First-principles data

formula; symmetry; functional; range-separation parameter μ [Å⁻¹]
YAlF6; R-3; a fit to the RPA's screening (on r2SCAN's bands); 1.43
copper aluminum disulfide; P-4m2; a fit to the RPA's screening (on r2SCAN's bands); 1.29
SrAgP; P63/mmc; a fit to the RPA's screening (on r2SCAN's bands); 1.27
lithium aluminate; P-4m2; a fit to the RPA's screening (on r2SCAN's bands); 1.39
RbSc2F7; Cmmm; a fit to the RPA's screening (on r2SCAN's bands); 1.43
mercury(II) metavanadate; Cmce; a fit to the RPA's screening (on r2SCAN's bands); 1.30
K3NaTa4O12; Im-3m; a fit to the RPA's screening (on r2SCAN's bands); 1.37
LaMg2TaN4; I-42m; a fit to the RPA's screening (on r2SCAN's bands); 1.36
Al4ZrCN4; R3m; a fit to the RPA's screening (on r2SCAN's bands); 1.37
RbPrCdS3; P63mc; a fit to the RPA's screening (on r2SCAN's bands); 1.20
cubic scandium oxide; Ia-3; a fit to the RPA's screening (on r2SCAN's bands); 1.44
Ge2TeI2; R-3m; a fit to the RPA's screening (on r2SCAN's bands); 1.15